Within r2SCAN meta-GGA, a Zn atom (bonded to 4 O; 3.64 Å from the defect) at an O vacancy (charge 0; the missing O was bonded to 2 Ga and 1 Zn; nearest metals Zn at 1.4 Å, Ga at 1.6 Å, Ga at 2.6 Å, Ga at 3.2 Å and Zn at 3.5 Å) in a-InGaZnO$_{4}$ obtained at a quenching rate of 3 K ps⁻¹ (remark: not checked against measurements; a learned potential made the glass; with the core hole its sign may differ) is found to have a Zn 1s binding energy shift without final-state effects, relative to the Zn average in the defect-free film of -0.22 eV and an initial-state Zn 1s core-level shift (CLS) from the same atom's binding energy in the pristine structure of -0.21 eV.